Calculated properties

At the r²SCAN level, a Ba substitutional on La in Au1 La2 Ni2 (Cmmm) (x_Ba = 8.33%) shows a density of states N(E) averaged over approximately E_F ± 0.4 eV of 0.740 states/eV per atom. At the r²SCAN level, the (10-11) surface of Rh3In4 (R-3m) (11.5 Å film) shows a specific surface energy of 1.39 J/m2. At the BEEF-vdW level, a Sn substitutional on As in As1 Pd2 Te1 (P2_1/c) (sublattice concentration 1/8) (remark: doubtful: it includes the strain energy of another functional's geometry) shows a substitutional energy of -0.43 eV. At the LDA level, a neutral S-on-Se antisite in a sheet of Sn3S4Se2 (36-atom cell) (remark: doubtful) shows an electron affinity χ of 5.41 eV. At the PET-OMAD-S (machine-learned potential) level, Au2 Nb1 Pd6 (Immm) shows a K_0 of 189 GPa. According to HSEsol, Fe4Pd4Ni (I4/mmm) has a calculated band gap of 0.00 eV. According to r²SCAN, a Si substitutional on O (next to 4 La) in lanthanum zirconate (Fd-3m) (sublattice concentration 1/28) (remark: doubtful: a label or description may not fit the structure that was computed) has a mean distance between the dopant and its 4 nearest neighbours of 2.585 angstrom. At the GGA-PBEsol level, the (1 1 0) Cd1 O3 Zn2 surface (I4/mmm) (9.0 Å thick film) shows an electron affinity χ of 4.68 eV. At the r²SCAN level, a neutral Rh monovacancy (7-fold site) in Au2 La3 Rh7 (C2/m) (periodic cell with 36 atoms) shows an avg. 1NN radial relaxation around the defect (+ outward, − inward) of -0.007 angstrom and a largest host-atom relaxation distance of 0.192 angstrom. At the GGA-PBEsol level, Al2 Cu3 Hf2 Ni1 (P3m1) shows a density of states N(E) averaged over approximately E_F ± 0.4 eV of 0.434 states/eV per atom. According to GGA-PBEsol, Au3 Sn2 Sr1 (P-1) has a density of states N(E) averaged over approximately E_F ± 0.4 eV of 0.343 states/eV per atom. At the BEEF-vdW level, a W substitutional on Pt (11-fold site) in Ge1 Pt2 (P31m) (sublattice concentration 1/18) (remark: doubtful: it includes the strain energy of another functional's geometry) shows a substitutional energy of 2.23 eV.